Calculated properties

| Formula | Space group | expt. | Functional | Remark | ΔH_f [eV per atom] |
|---|---|---|---|---|---|
| Ga₄Al₂P₅Sb | P3m1, no. 156 | - | PET-OMat-S (machine-learned potential) | - | -0.4 |
| LiYPdSi | F4̄3m, no. 216 | - | LDA | - | -0.8 |
| ZrTiW₄Mo₆ | C2/m, no. 12 | - | optPBE-vdW | - | -0.1 |
| Ni₃Cu | P4/mmm, no. 123 | - | r²SCAN | - | 0.0 |
| ZrPd₂Ga | Fm3̄m, no. 225 | - | PET-OMAD-S (machine-learned potential) | - | -0.8 |
| Ir₃S₈ | R3̄, no. 148 | - | PET-OMAD-S (machine-learned potential) | - | -0.4 |
| Mo2Zn | P-3m1 | - | LDA | - | 0.1 |
| YTaC2 | R-3m | - | TM | - | -0.6 |
| Nb₂Ga₅Pd | C222, no. 21 | - | MACE-MPA-0 (machine-learned potential) | - | -0.4 |
| BaSrGa₂ | P4/mmm, no. 123 | - | GGA-PBEsol | - | -0.3 |
| MgPb3Sn2S6 | P3m1 | - | HSE | - | -0.6 |
| beta1-Cu₃Al | - | Cu3Al (phase not stated): formation enthalpy -16.8 kcal/mol (298 K) | HSE | doubtful: it includes the strain energy of another functional's geometry | -0.2 |
| Y₃Lu₃Ru₄In₂ | I4/mmm, no. 139 | - | r²SCAN+SOC | - | -0.5 |
| ZnPt₂In | Pmm2, no. 25 | - | PET-OMat-S (machine-learned potential) | - | -0.4 |
| HfMoS₄ | Pm, no. 6 | - | optB88-vdW | - | -1.3 |
| Sr₂SnGaSi | Pm, no. 6 | - | BEEF-vdW | - | -0.5 |